Calculated properties

Calculations on Ag4AuCuSn6 in R-3 with PET-OMAD-S (machine-learned potential) yield an atomic volume of 21.8 Å3/atom.
Calculations on a 2D slab of LiOH with r²SCAN yield a unit cell dimension a of 3.528 Å and a z_max − z_min of the atomic positions of 3.590 Å.
Calculations on neutral H at an interstitial site in NbSe2 in P63/mmc (supercell of 24 atoms, under niobium-rich conditions) with LDA (remark: doubtful: it includes the strain energy of another functional's geometry) yield a formation energy E_f of -1.04 eV.
Calculations on a vanadium substitutional on Cr in a sheet of GeCrTe3 (x_V = 25%) with GGA-PBEsol yield a calculated largest energy gap near the Fermi level of 0.282 eV and a calculated electronic gap between occupied and empty levels of 0.000 eV.
With GGA-PBE, we obtain for the VAuZn2(110) surface in P4/mmm (5.8-Å-thick slab) an electron work function of 4.57 eV.
With GGA-PBEsol, we obtain for a neutral Mg vacancy (site 3 of 3) in Mg3CdF8 in Pmmm (36-atom cell) a maximum spin magnetic moment on a single atom of 0.234 μ_B.
Calculations on KNaH2 in P4/mmm with GGA-PBE yield an incompressibility of 18 GPa.
With GGA-PBE, we obtain for the LaCuSbO(100) surface in P4/nmm (8.2-Å-thick slab) a mean nearest-neighbour distance of 2.407 Å, a height difference between the highest and lowest nuclei in the film of 6.056 Å and a shortest interatomic distance of 2.274 Å.
Calculations on the Pb3CdS4(11-20) surface in R-3m (8.3-Å-thick slab) with GGA-PBE yield an ionisation energy of 4.89 eV.
With GGA-PBE, we obtain for ScInGaN3 in P3m1 a me* of 0.37 m0.
Calculations on TiBi2AlO6 in R-3 with PET-OMAD-S (machine-learned potential) yield an atomic volume of 11.4 Å3/atom.
Calculations on ReO3-type AlF3 with GGA-PBEsol yield a unit cell dimension a of 3.608 Å.
Calculations on HfTa2C3 in I4/mmm with PET-OMAD-S (machine-learned potential) (remark: without LO-TO splitting) yield a highest optical phonon frequency at Γ of 662 cm-1.
With HSE06@PBE, we obtain for a neutral Hg-on-Zn antisite (site 1 of 6) in HgZn3S4 in P3m1 (48-atom cell) a calculated largest energy gap near the Fermi level of 1.739 eV and a calculated electronic gap between occupied and empty levels of 1.739 eV.
Calculations on Zr substituting for In in ScInN2 in R-3m (1 in 8) with GGA-PBE yield a unit cell dimension a of 3.263 Å, a unit-cell parameter c of 31.89 Å, an average nearest-neighbor distance at the 6-coordinate dopant site of 2.270 Å and a relative variation of the volume per atom of -0.255 %.
With LDA, we obtain for Li2TaNbO6 in R3 (remark: doubtful: it includes the strain energy of another functional's geometry) a formation energy from the elements of -2.96 eV atom⁻¹.